- SrSiF6 (strontium silicofluoride) (R-3m): the Bethe-Salpeter equation (on r²SCAN's bands) BSE binding energy of the lowest singlet exciton 1.556 eV, exciton singlet–triplet splitting 326.2 meV, first bright exciton's oscillator strength in its most strongly absorbed polarisation 14.0 per nm³, total oscillator strength of the lowest bright exciton 9.31 per nm³, splitting between the lowest singlet and the first non-dark singlet 728 meV, energy offset ΔE of the lowest optically bright exciton from the lowest singlet state 728 meV
- BiTaO4 (bismuth orthotantalate) (Pbcn): the Bethe-Salpeter equation (on r²SCAN's bands) BSE binding energy of the lowest singlet exciton 0.367 eV, exciton singlet–triplet splitting 36.5 meV, splitting between the lowest singlet and the first non-dark singlet 180 meV, energy offset ΔE of the lowest optically bright exciton from the lowest singlet state 180 meV
- NdHBr2 (P6_3/mmc): the Bethe-Salpeter equation (on r²SCAN's bands) BSE binding energy of the lowest singlet exciton 0.579 eV, exciton singlet–triplet splitting 168.7 meV, first bright exciton's oscillator strength in its most strongly absorbed polarisation 9.3 per nm³, total oscillator strength of the lowest bright exciton 6.19 per nm³, splitting between the lowest singlet and the first non-dark singlet 16 meV, energy offset ΔE of the lowest optically bright exciton from the lowest singlet state 16 meV
- Sn2Si2O7 (P-1): the Bethe-Salpeter equation (on r²SCAN's bands) BSE binding energy of the lowest singlet exciton 0.747 eV, exciton singlet–triplet splitting 173.0 meV, splitting between the lowest singlet and the first non-dark singlet 87 meV
- BiTeO4 (Cc): the Bethe-Salpeter equation (on r²SCAN's bands) BSE binding energy of the lowest singlet exciton 0.364 eV, exciton singlet–triplet splitting 134.0 meV, first bright exciton's oscillator strength in its most strongly absorbed polarisation 1.3 per nm³, total oscillator strength of the lowest bright exciton 0.44 per nm³, splitting between the lowest singlet and the first non-dark singlet 98 meV, energy offset ΔE of the lowest optically bright exciton from the lowest singlet state 98 meV
- cubic strontium titanium trioxide: the Bethe-Salpeter equation (on r²SCAN's bands) BSE binding energy of the lowest singlet exciton 0.221 eV, exciton singlet–triplet splitting 8.5 meV, first bright exciton's oscillator strength in its most strongly absorbed polarisation 2.6 per nm³, total oscillator strength of the lowest bright exciton 2.56 per nm³, splitting between the lowest singlet and the first non-dark singlet 11 meV, energy offset ΔE of the lowest optically bright exciton from the lowest singlet state 11 meV
- Zr3GeO8 (I-42m): the Bethe-Salpeter equation (on r²SCAN's bands) BSE binding energy of the lowest singlet exciton 0.748 eV, exciton singlet–triplet splitting 42.9 meV, splitting between the lowest singlet and the first non-dark singlet 0.000 meV
- NaHgCl3 (sodium trichloromercurate) (Pnma): the Bethe-Salpeter equation (on r²SCAN's bands) BSE binding energy of the lowest singlet exciton 1.267 eV, exciton singlet–triplet splitting 345.2 meV, first bright exciton's oscillator strength in its most strongly absorbed polarisation 0.7 per nm³, total oscillator strength of the lowest bright exciton 0.23 per nm³, splitting between the lowest singlet and the first non-dark singlet 10 meV, energy offset ΔE of the lowest optically bright exciton from the lowest singlet state 10 meV
- spinel zinc indate (Fd-3m): the Bethe-Salpeter equation (on r²SCAN's bands) BSE binding energy of the lowest singlet exciton 0.172 eV, splitting between the lowest singlet and the first non-dark singlet 151 meV, exciton singlet–triplet splitting 10.0 meV
- DyHCl2 (P2_1/m): the Bethe-Salpeter equation (on r²SCAN's bands) BSE binding energy of the lowest singlet exciton 0.770 eV, exciton singlet–triplet splitting 232.6 meV, first bright exciton's oscillator strength in its most strongly absorbed polarisation 2.55 per nm³, total oscillator strength of the lowest bright exciton 0.85 per nm³, splitting between the lowest singlet and the first non-dark singlet 2 meV, energy offset ΔE of the lowest optically bright exciton from the lowest singlet state 2 meV
- Na2HgO2 (I4/mmm): the Bethe-Salpeter equation (on r²SCAN's bands) BSE binding energy of the lowest singlet exciton 0.897 eV, splitting between the lowest singlet and the first non-dark singlet 808 meV
- Ba3In4O9 (R32): the Bethe-Salpeter equation (on r²SCAN's bands) BSE binding energy of the lowest singlet exciton 0.203 eV, splitting between the lowest singlet and the first non-dark singlet 203 meV
- Sr2Al6O11 (Pnnm): the Bethe-Salpeter equation (on r²SCAN's bands) BSE binding energy of the lowest singlet exciton 0.543 eV, exciton singlet–triplet splitting 35.2 meV, splitting between the lowest singlet and the first non-dark singlet 0.000 meV, energy offset ΔE of the lowest optically bright exciton from the lowest singlet state 284 meV